Calculated properties

Crystal	System	Method	Remark	Result
amorphous phase of In-Ga-Zn-O with 5:1:6 cation stoichiometry	In atom (bonded to 6 O; 3.03 Å from the defect) at an O vacancy with one H 2.7 Å away (charge -1; as H on metal; the missing O was bonded to 1 In, 1 Ga and 1 Zn; the metals nearest to the vacant site are Ga at 1.6 Å, Zn at 1.7 Å, In at 2.3 Å, Zn at 3.2 Å and Zn at 3.7 Å)	DFT-r2SCAN	such values missed their lab check, which had only other elements; a learned potential made the glass; it may ionize in a larger cell; metals trap two of the electrons, and in HSE06 such forms are almost never as stable as charge +1; the sign means little, as η is near 1	C_Q(¹¹⁵In) -144 MHz; electric field gradient asymmetry parameter 0.93
amorphous-phase Ta3N5	reaction Ta-N + H2 → Ta-H + H-N of one molecule with one Ta-N bond, for cleavage of one 2.2 Å bond chosen for its low transition- and final-state energies, with attack on Ta bound to 6 N and the leaving N bridging 3 Ta at 94° and 172° to the cleaved bond	r2SCAN on r2SCAN+rVV10 geometries	barely checked against measurements; a learned potential made the glass; probably about 0.2 eV too low, to judge by coupled cluster on molecules; the search is unsure in glasses with a metal; the attacked bond doesn't fully break	energy of the activated complex relative to the free gas and the bare glass 0.84 eV; activation energy relative to the molecule's lowest-energy state next to the bond 0.25 eV